DFT results

## amorphous In-Zn-O with In:Zn = 1:5, O atom (bonded to 1 In and 3 Zn; 3.33 Å from the defect) at an O vacancy holding two H (charge 0; as two H on metals; the missing O was bonded to 4 Zn; nearest metals Zn at 1.9 Å, Zn at 1.9 Å, Zn at 2.3 Å, Zn at 2.4 Å and Zn at 3.1 Å)
DFT-r2SCAN results
remark: not checked against measurements; a learned potential made the glass; with the core hole its sign may differ
initial-state ΔBE(O 1s) vs. the O mean in the defect-free film: -0.09 eV
O 1s BE shift (initial state only, same atom, defective minus pristine): 0.22 eV

## amorphous In-Zn-O with In:Zn = 1:2, O atom (bonded to 1 In and 3 Zn; 3.45 Å from the defect) at interstitial H (charge -1; as a hydroxyl; nearest metals Zn at 2.4 Å, Zn at 2.4 Å, Zn at 2.4 Å, Zn at 2.4 Å and In at 2.5 Å)
HSE06 on r2SCAN geometries results
remark: such values missed their lab check; a learned potential made the glass; it may ionize in a larger cell; metals trap two of the electrons, and in HSE06 such forms are almost never as stable as charge +1
C_Q(¹⁷O): -3.95 MHz

## one-third dissociated H2S monolayer on zinc-blende ZnS(110) (one molecule per surface Zn, fragments SH and H), band of the S-H stretch of weakly hydrogen-bonded SH2 bonded to Zn (the 4th highest in wavenumber of 4 such; one mode per cell), 1.2 nm² cell
rev-vdW-DF2 results
mean bond distance of the stretching bonds: 1.385 Å

## one cobalt adatom on a 1×1 commensurate ruthenium overlayer two atomic layers thick on Ir(111)
transition-state theory on PBEsol with r2SCAN+rVV10's prefactor results
remark: not checked against measurements; the added element's arrangement is assumed
per-path rate constant for hopping in the lowest-barrier direction at 25 °C: 2.3e+06 s⁻¹
per-path rate constant for hopping in the lowest-barrier direction at 100 °C: 3.9e+07 s⁻¹
per-path rate constant for hopping in the lowest-barrier direction at 250 °C: 1e+09 s⁻¹
per-path rate constant for hopping in the lowest-barrier direction at 400 °C: 6.1e+09 s⁻¹

## 3C-SiC, point defect Ir_Si, net spin 0 μB at charge +1 and 1 μB at charge 0
HISS results
remark: the carrier changes its orbital on the way; such barriers missed their lab check, and real ones can be far lower
Marcus barrier for conduction-band electron capture by the +1 charge state: 0.07 eV
Marcus-theory energy barrier to hole capture, initial charge 0: 2.41 eV

## interstitial H in amorphous InGaZnO4 (cooled at 270 K/ps), 168-atom sample no. 3, Fermi level at the conduction band minimum, against ½H2
DFT-HSE06 results
remark: a learned potential made the glass; the activation energy is too high, to judge by measurements
ΔEf(min) + ΔEm(long-range) for charge state +1: 0.23 eV

## GeSe glass, reaction Ge-Ge + H2 → Ge-H + H-Ge of one molecule with one Ge-Ge bond, at one 2.7 Å bond picked for a low transition state, with the attacked Ge bonded to 3 Se and 1 Ge, and the leaving Ge to 2 Se and 2 Ge at angles of 101°, 113° and 127° to the bond
r2SCAN+rVV10 results
remark: this method missed its lab check on reaction energies; a learned potential made the glass; other bonds change too
energy of reaction from the separated gas molecule and glass, negative when energetically favored: 0.49 eV

## AlN(10-10) fully covered with Al–NH2 and N–H groups (one adsorbate per top-layer Al or N), band of the N-C stretch of CH2 bonded to C and N (mixed with the N-C stretch of CH3 bonded to N; 2 modes per cell) at the reacting site after the step N-H* + Hf(NEtMe)4 → N-Hf(NEtMe)3* + HNEtMe, 0.9 nm² cell
r2SCAN+rVV10 results
remark: not checked against measurements; noisy force constants; the product may have lower forms
infrared intensity per cell for polarization perpendicular to the surface: 18 km/mol